We ran r²SCAN on Ti8CN7 [Cmmm] (+2% biaxial strain in the (001) plane) and found that its distance from Ti to its farthest first-shell neighbor is 2.197 Å and its relative change in the (001) interplanar spacing is -0.830 %.

When Ti7NiSi8 [Pm, #6] (-2.4% biaxial strain in the (001) plane) is calculated with r²SCAN, the distance from Ti to its farthest first-shell neighbor is 2.932 Å and the relative change in the (001) interplanar spacing is 2.019 %.

When Ti3NiSi4 [Pmm2, #25] (at 4 GPa) is calculated with PBE, the distance from Ti to its farthest first-shell neighbor is 2.965 Å and the volume strain εV is -3.003 %.

We ran PBEsol on HfZrTi2O8 [C222, #21] (-1.5% biaxial strain in the (001) plane) and found that its distance from Ti to its farthest first-shell neighbor is 1.975 Å and its relative change in the (001) interplanar spacing is 1.783 %.

We ran r²SCAN on TiWO5 [Pmn2_1, #31] (at 15 GPa) and found that its distance from Ti to its farthest first-shell neighbor is 1.697 Å and its volume strain εV is -7.649 %.

When Ti4CN3 [Cmmm, #65] (+2% biaxial strain in the (001) plane) is calculated with r²SCAN, the distance from Ti to its farthest first-shell neighbor is 2.211 Å and the relative change in the (001) interplanar spacing is -1.035 %.

When BaSrTi2O6 [Imm2] (+1.2% uniaxial strain along [100]) is calculated with PBEsol, the distance from Ti to its farthest first-shell neighbor is 2.107 Å and the average Poisson strain is -0.200 %.

We ran PBE on HfZr2TiN4 [Pmm2, #25] and found that its distance from Ti to its farthest first-shell neighbor is 2.258 Å.